Computed values

MoF surface species on an MoSi2(112) slab (tetragonal, Si-terminated)
functional: rev-vdW-DF2
remark: this method missed its lab check; some starts fell apart, so it may be short-lived
formation energy (against Mo(s), HF(g) and H2(g)): -1.10 eV

gaseous CoBr(CO), name: bromo(carbonyl)cobalt
functional: r2SCAN-D4//ωB97X-D3(BJ)
remark: not checked against measurements
vertical ionization energy: 9.06 eV
adiabatic ionization energy: 9.02 eV
vertical electron affinity: 1.71 eV
adiabatic electron affinity: 2.03 eV
anion vertical detachment energy: 2.13 eV

monoclinic HfO2 (P21/c), O-site C (C_O), O site with Hf coordination number 3 and average bond distance 2.08 Å, supercell moment 0 μB for charge +4, 1 μB for charge +3, metastable atomic arrangement for charge +3
functional: DD-r2SCAN
remark: it has rearranged away from the named sites; such values missed their lab check
relaxation energy (charge +4, from the geometry of charge +3): 1.56 eV
Huang Rhys factor (charge +4, from the geometry of charge +3): 36
effective phonon energy (charge +4, along the +4/+3 configuration coordinate): 39 meV
relaxation energy (charge +3, from the geometry of charge +4): 1.27 eV
Huang Rhys factor (charge +3, from the geometry of charge +4): 30
effective phonon energy (charge +3, along the +4/+3 configuration coordinate): 38 meV

the gas-phase dissociative ionization e⁻ + i-Si4H10 → SiH(SiH3)2 + SiH3⁺ + 2 e⁻
functional: PBE0-D3(BJ)//ωB97X-D3(BJ)
remark: not checked against measurements
thermochemical threshold energy at 0 K: 11.30 eV

Cl-covered Si(001)-2×1, with one C atom just under the site, reaction H2(g) + Cl* → H* + HCl(g) (exchange with a surface group; the two bonds swap partners) at a surface Si atom, 2.36 nm² cell
functional: r2SCAN+rVV10
length of the new H-Si bond in the product: 1.48 Å

cubic diamond (C), interstitial C (C_i), charge +1, spin 1/2, about D2 symmetry, nucleus: C with 4 C at 1.55 to 1.58 Å, 2.57 Å from the atom with the most spin, mean of 4 alike
functional: PBEsol on HSE06 geometries
isotropic ¹³C hyperfine coupling a: 3.81 MHz
axial ¹³C hyperfine coupling b (A∥ = a + 2b): 0.86 MHz
net spin on the atom (in its Voronoi cell): 0.005 electrons

CrB-type ScSi, single-crystalline, (110) top surface, in-plane current with I ⟂ [001], specularity parameter p = 0 at all surfaces
functional: r2SCAN + a Boltzmann size-effect model
remark: not checked against measurements; its bulk resistivity comes from a calculation that missed its lab check
thin-film resistivity at 295 K (5 nm thick): 55.2 μΩ cm
thin-film resistivity at 295 K (10 nm thick): 44.1 μΩ cm
thin-film resistivity at 295 K (20 nm thick): 38.2 μΩ cm

a-InGaZnO (In:Ga:Zn = 2:1:3), Zn atom (bonded to 4 O at 1.94 to 2.01 Å), no defects, quench #2
functional: LAK on r2SCAN geometries
remark: such values missed their lab check; a learned potential made the glass; the sign means little, as η is near 1
quadrupole coupling C_Q of ⁶⁷Zn: 11.6 MHz

reaction SiF2(OSiH3)2 + NH3 → SiF2(NH2)(OSiH3) + SiH3(OH) in aqueous solution, 1 M in pure H2O, no dissociation, no explicit solvent waters
functional: ωB97M-V/C-PCM//B3LYP-D4
remark: checked against only a few measurements
Gibbs energy of reaction at 25 °C: 47.1 kJ/mol

the aqueous cleavage of the Si-N bond of Si(NH2)2(OH)-NHSiH3 (a cluster model of silicon nitride) by OH⁻, 3 further explicit waters, etchant at 1 mol/L, associative path
functional: PBE0-D3(BJ)/SMD//B3LYP-D4
remark: this method missed its lab check
Gibbs energy of the reactant complex relative to the separated reactants (25 °C): -6.8 kJ/mol
Gibbs energy of the first transition state relative to the separated reactants (Si-O forms, 25 °C): 55.7 kJ/mol
Gibbs energy of the first intermediate relative to the separated reactants (adduct, 25 °C): 24.3 kJ/mol
Gibbs energy of the second transition state relative to the separated reactants (H transfer, 25 °C): 54.2 kJ/mol
Gibbs energy of the second intermediate relative to the separated reactants (adduct, 25 °C): 56.9 kJ/mol
Gibbs energy of the product complex relative to the separated reactants (25 °C): -24.4 kJ/mol

Ti-alloyed polar Pca2₁ ZrO2 with Ti on 6.25% of cation sites, (111) film, εxx = εyy = -1%, single SQS cell (Zr30Ti2O64)
functional: r2SCAN+rVV10
volume per cation site: 33.18 Å³
mean polar displacement of the anions from their fluorite sites: 0.295 Å
mean in-plane stress (positive if tensile): -3.9 GPa

Ruddlesden-Popper phase Ca2HfO4, (001) film at +2% biaxial strain, space group Pbca, the ideal Ruddlesden-Popper cell's axes a ≤ b, single domain at 0 K and fixed strain
functional: r2SCAN+rVV10 with PBEsol's Born charges and ε∞
remark: not checked against measurements
lowest principal static permittivity: 12.8
middle principal static permittivity: 22.2
highest principal static permittivity: 23.7

cyclo[CH(SiH3)CHCHCHCH] adsorbed on Si-terminated Mo3Si(110)
functional: rev-vdW-DF2
Si-C bond length within the adsorbate: 1.94 Å
longest C-C bond length within the adsorbate: 1.54 Å

I substituting for one Ir atom 4.6 Å beneath the stepped Ir(211) surface
functional: BEEF-vdW on rescaled rev-vdW-DF2 geometries
remark: the same calculation in rev-vdW-DF2 missed its lab check on pure metals
substitution energy (I taken from gaseous HI minus ½ H2, Ir returned to solid Ir): 4.54 eV

a-InGaZnO (In:Ga:Zn = 3:1:2), In atom (bonded to 5 O; 3.99 Å from the defect) at an O vacancy holding one H (charge +1; as H on metal; the missing O was bonded to 1 In, 1 Ga and 2 Zn; nearest metals Zn at 2.0 Å, Zn at 2.0 Å, In at 2.5 Å, Ga at 2.9 Å and Ga at 3.2 Å)
functional: r2SCAN meta-GGA
remark: not checked against measurements; a learned potential made the glass; without the cell's charged background, about 0.2 eV higher per unit of positive charge; with the core hole its sign may differ
initial-state In 1s binding-energy shift (relative to its element's mean in the defect-free film): 0.35 eV
initial-state In 1s binding-energy shift (relative to the same atom without the defect): -0.09 eV

α-AlF3(01-12) with one extra AlF3 formula unit, reaction Al(PMe3)* + 3 F* → AlF3(PMe3)(g) at the added Al atom (originally bonded to 5 F), 1.92 nm² surface cell
functional: HSE06-D3(BJ)//r2SCAN+rVV10
remark: not checked against measurements; a state may be metastable
desorption energy of the etch product: 2.51 eV